| compound | system | functional | remark | Cl 2p3/2 BE shift (reference: Cl attached to Si in SiCl4 vapor) [eV] | initial-state component of the Cl 2p3/2 binding energy shift with respect to Cl bound to Si in gaseous SiCl4 [eV] | Cl 2p3/2 BE shift due to final-state effects, referenced to Cl bound to Si in SiCl4 vapor [eV] |
|---|---|---|---|---|---|---|
| bare, unpassivated (001) surface of the monoclinic polymorph of HfO2 | Cl atom (in Cl3Si; bonded to Si, and to Hf of the surface) of reacted SiCl4 (split into Cl3Si (on Hf and O) and Cl (on Hf)), surface coverage 0.95 nm⁻² | r2SCAN ΔSCF on r2SCAN+rVV10 geometries | not checked against measurements; the surface is metastable, as it has a lower form; includes a rearrangement of the slab; other products may be lower | -0.73 | 0.55 | -1.28 |